| Compound | Theory | Remark | 200 °C forward rate constant per site at unit coverages, log10(k/s⁻¹) | 300 °C forward rate constant per site at unit coverages, log10(k/s⁻¹) | 400 °C forward rate constant per site at unit coverages, log10(k/s⁻¹) |
|---|---|---|---|---|---|
| the reaction MoF6* + BH2* → MoF5* + BH2F* on Mo(110) | harmonic transition-state theory on rev-vdW-DF2 | this method missed its lab check on barriers; an adsorbed state has a lower form, perhaps behind a barrier; the path may rise further; a lower minimum lies just before the saddle; only an estimate, as no saddle converged; further bonds break past the saddle | 10.8 | 11.2 | 11.4 |